DFT results

According to rVV10, rhombohedral VSb3Se8 (R-3m) has a net moment of 0.10 μB per atom.

According to DFT (PBEsol), orthorhombic ZrMoO4 (Cmmm) has a longitudinal speed of sound in a polycrystal of 7.686 km/s, a transverse speed of sound in a polycrystal of 3.870 km/s and an elastic Debye temperature of 564.2 K.

At the hybrid DFT (HSE06) level, Sn substituting for Pb in LaPdPb (P31m) (1 in 9) (remark: doubtful: it includes the strain energy of another functional's geometry) shows a substitution energy of -0.43 eV.

At the r²SCAN+rVV10 level, a neutral nickel monovacancy (V_Ni) in orthorhombic Ti2CoNiSi2 (Pmc21) (periodic cell with 24 atoms) (remark: doubtful: the average over energy may be far from the value at the Fermi level itself, and can even change the other way) shows a density of states within about 0.4 eV of the Fermi level of 0.715 states/eV per atom.

According to GFN1-xTB (tight binding), triclinic Nb4NiPdS8 (P-1) has a computed band gap of 0.00 eV.

According to r²SCAN+SOC, the (010) face of orthorhombic PtPd5GeSi2 (Amm2) (22.3 Å slab) (remark: doubtful: it includes the strain energy of another functional's geometry) has a surface energy of 1.51 J/m².

According to r²SCAN+rVV10, a neutral oxygen monovacancy (V_O) in tetragonal Ba3NiN2O (P4/mmm) (28-atom cell, chemical potentials of the pure elements) has a defect formation energy of 5.96 eV.

According to hybrid DFT (HSE06), neutral antisite aluminum on the nickel sublattice (Al_Ni) in trigonal Zr2NiAu3Al2 (P3m1) (periodic cell with 32 atoms) has a density of states within about 0.4 eV of the Fermi level of 0.353 states/eV per atom.

At the vdW-DF3-opt2 level, the (110) surface of NaTl2AlF6 (Fm-3m) (11.7 Å film) (remark: doubtful: it includes the strain energy of another functional's geometry) shows a surface energy of 0.47 J/m².

At the DFT (r2SCAN) level, monoclinic Ag6Cu3Al2In (C2/m) shows a density of states within about 0.4 eV of the Fermi level of 0.291 states/eV per atom and an energy of mixing from Ag2CuAl and Ag2CuIn in the P4/mmm structure of 7.268 meV/atom.

At the DFT (r2SCAN) level, orthorhombic Nb4VW3 (Cmmm) shows a density of 12.26 g/cm³, a mean distance to the nearest neighbour of 2.762 Å, a lattice constant a of 9.008 Å, a lattice constant b of 9.138 Å, a lattice constant c of 3.205 Å and a mean distance from V to its 8 nearest neighbours of 2.767 Å.

At the DFT (PBEsol) level, the (110) surface of SrScCuSSe2 (Cmcm) (3.7 Å film) shows an ionization potential of 4.81 eV.

At the WC level, the (110) surface of CrCo2Ge (Fm-3m) (8.0 Å film) shows a density of states within about 0.2 eV of the Fermi level of 1.091 states/eV per atom, a spin polarisation near the Fermi level of 63.01 % and a largest spin moment on one atom of 2.812 μB.

According to vdW-DF2, the (11-20) face of hexagonal SrCuAs (P-6m2) (6.2 Å slab) has a computed band gap of 0.00 eV.

According to rVV10, a neutral Te vacancy (site 1 of 2) in In2Ga2Se3Te (P3m1) (48-atom cell) has a computed gap between filled and empty levels of 0.050 eV.

At the optPBE-vdW level, a neutral gold monovacancy (V_Au) (site 4 of 7) in triclinic Pt2Au13 (P-1) (periodic cell with 30 atoms) shows a density of states within about 0.4 eV of the Fermi level of 0.328 states/eV per atom.

At the vdW-DF-cx level, the (100) face of tetragonal Ta6CrRu (I4/mmm) (8.9 Å slab) shows a density of states within about 0.2 eV of the Fermi level of 0.985 states/eV per atom.

According to r²SCAN+SOC, tetragonal Cs2NbClI5 (I4mm) has a density of states within about 0.4 eV of the Fermi level of 0.745 states/eV per atom.

According to DFT (r2SCAN), the (100) face of orthorhombic CuSn2 (Pnma) (5.3 Å slab) (remark: doubtful) has a density of states within about 0.2 eV of the Fermi level of 0.531 states/eV per atom.

According to DFT (PBEsol), the (100) surface of Ba2InTe4 (P21/m) (7.8 Å film) (remark: doubtful) has a work function of 4.33 eV.

According to MEAM (force field), monoclinic V5Pd7 (C2/m) has a volume of 14.4 Å³ per atom.

According to WC, scandium incorporated on the germanium sublattice (Sc_Ge) in A15 Nb3Ge (25% Sc-doped) has a density of states within about 0.4 eV of the Fermi level of 0.947 states/eV per atom.

At the DFT (LDA) level, titanium incorporated on the scandium sublattice (Ti_Sc) (4-fold site) in monoclinic Sc2I3 (C2/m) (25% Ti-doped) shows a net spin moment of the cell of 1 μB and a largest spin moment on one atom of 0.698 μB.

According to hybrid DFT (HSE06), antimony incorporated on the tellurium sublattice (Sb_Te) (site 2 of 3) in tetragonal HgZn5Te6 (P-4m2) (substituted fraction x = 1/12) has a computed widest gap near the Fermi level of 1.351 eV and a computed gap between filled and empty levels of 0.000 eV.